Simulation summary

clean 2×1-reconstructed Si(001) surface, band of the symmetric C-H stretch of CH3 bonded to Si (one mode per cell) at the reacting site after the step SiH3CH3(g) → SiH2CH3* + H* (at neighbouring atoms of two dimers in one row (bare Ge and bare Ge)), 2.4 nm² cell
functional: rev-vdW-DF2
remark: the product may have lower forms
mean length of the stretching bonds: 1.103 Å

α-cristobalite SiO2(101) slab bearing 4.9 single silanols (≡Si-OH) per square nanometer of surface, band of the O-H stretch of OH bonded to Hf (the highest in wavenumber of 3 such; one mode per cell) at the reacting site before the step Hf-O-H* + ZrCl4 → Hf-O-ZrCl3* + HCl (earlier: HfCl4 binds at O-H and loses Cl as HCl, then H2O replaces the grafted group's Cl with OH, releasing HCl (three times)), 1.6 nm² cell
functional: DFT (PBEsol)
mean length of the stretching bonds: 0.964 Å